Simulation summary

Within optB88-vdW//rev-vdW-DF2, the reaction Hf(CH3O)(MeCp)2(CH3)(g) + SiH3CH3(g) → HfSi(s) + 2 cyclo[C(CH2)CHCHCHCH](g) + HCHO(g) + 2 H2(g) + 2 CH4(g) (remark: this method missed its lab check, putting depositions too far uphill) is found to have a reaction energy without zero-point or thermal corrections of 4.89 eV, a ΔrG at 200 °C, pi = 1 bar for every gas of 1.29 eV, a ΔrG at 300 °C, pi = 1 bar for every gas of 0.63 eV and a ΔrG at 400 °C, pi = 1 bar for every gas of -0.02 eV.